Computed values

Calculations on a 3-layer stack of α-In2Se3 (fourfold side down) in AbBcA CbBaC AbBcA stacking (sites lettered from the bottom, anions in capitals) with rev-vdW-DF2 with spin-orbit coupling (remark: not checked against measurements; rough, as the gap is nearly or fully closed) yield a wavefunction weight on layer 2 from the bottom at the conduction band edge Ec of 4 % and a wavefunction weight on layer 3 from the bottom at the conduction band edge Ec of 63 %.

With HSE06 on r2SCAN+rVV10 geometries, we obtain for the AbA CaC AbA configuration of a MoS2/WS2/MoS2 heterostack (bottom → top) (registry given bottom first, anions in caps, strained to a shared lattice constant a) (remark: not checked against measurements) a wavefunction weight on layer 2 from the bottom at the conduction band edge Ec of 0.00 % and a wavefunction weight on layer 3 from the bottom at the conduction band edge Ec of 50 %.

Calculations on a WSe2–MoSe2–WSe2 trilayer slab with atomic planes in the sequence AbA BcB CaC from bottom to top (registry given bottom first, anions in caps, strained to a shared lattice constant a) with r2SCAN+rVV10 (remark: not checked against measurements) yield a wavefunction weight on layer 2 from the bottom at the conduction band edge Ec of 100 % and a wavefunction weight on layer 3 from the bottom at the conduction band edge Ec of 0.00 %.

Calculations on a 3-layer stack of WSi2N4 in AbBcBbA CaAbAaC AcCbCcA stacking (stacking notation starts at the bottom, capitals mark anions) with HSE06 on r2SCAN+rVV10 geometries (remark: not checked against measurements) yield a wavefunction weight on layer 2 from the bottom at the conduction band edge Ec of 0.00 % and a wavefunction weight on layer 3 from the bottom at the conduction band edge Ec of 0.00 %.